Simulation summary

When Ba6Cs3Ge2Cl7 (space group P-31m, trigonal) is calculated with r2SCAN+rVV10, the crystal density is 3.95 g/cm^3, the energy relative to the most stable decomposition products is 39 meV atom⁻¹ and the atomization energy per atom is 3.81 eV atom⁻¹.

When Na2WReO6 (space group Fm-3m) is calculated with r2SCAN meta-GGA, the maximum local magnetic moment is 0.81 μB, the saturation magnetization is 0.00 T, the spin polarization ratio at the Fermi energy (absolute value) is 0.0 % and the energy by which FM order is favored over the best competing order is -135 meV per magnetic atom.

When SrMg5N4 (space group P-3m1) is calculated with r2SCAN meta-GGA, the formation energy from the elements is -0.81 eV atom⁻¹.

When NaKCsP (space group P-6m2, hexagonal) is calculated with LAK, the crystal density is 2.70 g/cm^3.

We ran DD-r2SCANH with spin-orbit coupling on Al4Ga2O9 (space group P-3c1, trigonal) and found that its calculated bandgap is 8.38 eV.

We ran r2SCAN meta-GGA on Ga3CuMg2 (space group P6_3/mmc, hexagonal) and found that its mean atomic volume is 16.6 Å^3/atom.

When TlRb2SbCl6 (space group Fm-3m, cubic) is calculated with r2SCAN meta-GGA, the crystal density is 3.30 g/cm^3 and the atomization energy per atom is 2.92 eV atom⁻¹.

We ran DFT (PBE) on Al2CaSe4 (space group I-4, tetragonal) and found that its formation energy from the elements is -1.17 eV atom⁻¹.